{"formula": "gaseous Li(OiPr)", "xc": "PBE0-D3(BJ)", "d(Li-O), centre to ligand [angstrom]": 1.584, "central Li atomic charge from intrinsic atomic orbitals [e]": 0.93, "Bader charge of the central Li atom [e]": 0.91}
{"formula": "gaseous Li(OMe)", "xc": "PBE0-D3(BJ)", "d(Li-O), centre to ligand [angstrom]": 1.580, "central Li atomic charge from intrinsic atomic orbitals [e]": 0.93, "Bader charge of the central Li atom [e]": 0.91}
{"formula": "gaseous [Li(OtBu)]2", "xc": "PBE0-D3(BJ)", "d(Li-O), centre to ligand [angstrom]": 1.773, "central Li atomic charge from intrinsic atomic orbitals [e]": 0.87, "Bader charge of the central Li atom [e]": 0.90, "M···M distance (M = central atom) [angstrom]": 2.243}